* lithium antimonide (No. 225), under uniaxial strain of +0.8% in the [110] direction: GLLB-SC electron effective mass 0.36 m_e
* BaAgSF (P4/nmm): PET-OMAD-S (machine-learned potential) (remark: without LO-TO splitting) highest zone-center phonon 277 cm-1
* Ga2AlP3 (I-4m2): GFN1-xTB (tight binding) volume 22.1 Å³/atom
* wurtzite CdS (P63mc): GGA-PBEsol (remark: doubtful) lattice thermal conductivity across the c axis at 300 K 14.33 W/(m K) [lab value: thermal conductivity = 14 W/(m K) (greenockite, in the basal plane)]